DFT results

With r2SCAN meta-GGA, we obtain for an In atom (bonded to 5 O; 2.92 Å from the defect) at interstitial H (charge +1; as a hydroxyl; nearest metals Zn at 2.4 Å, Ga at 2.5 Å, In at 2.8 Å, In at 2.9 Å and Zn at 2.9 Å) in amorphous InGaZnO4 (remark: not checked against measurements; a learned potential made the glass; includes a lasting rearrangement of the glass; without the cell's charged background, about 0.2 eV higher per unit of positive charge; with the core hole its sign may differ) a ΔEB(In 1s, initial state) with respect to the pristine-film In average of -0.19 eV and a defect-induced initial-state shift in the In 1s binding energy of the same atom of 0.14 eV.